Simulation summary

HSE06@PBE run on Li4NCl (R-3m), (11-20)-oriented surface, 5.4 Å thick film finished: calculated E_g^dir = 2.410 eV
HSE06@PBE run on silicon dicarbide (P-3m1) finished: calculated E_g^dir = 3.091 eV
LDA run on wurtzite aluminum arsenide (P63mc), (10-10)-oriented surface, 10.4 Å thick film finished: calculated E_g^dir = 1.610 eV; vs lab value: bulk AlAs (F-43m): smallest direct gap = 2.9 eV (300 K)
HSEsol run on TiAsCl (P3m1), freestanding sheet, number of layers: 3 finished: calculated E_g^dir = 0.866 eV